Crystal  Symmetry  Case  Functional  Remark  E_form [eV]
cubic MgGeFe4O8  F-43m  neutral iron vacancy (VFe), 28-atom supercell, referenced to the pure elements  DFT-r2SCAN  doubtful: it includes the strain energy of another functional's geometry  3.02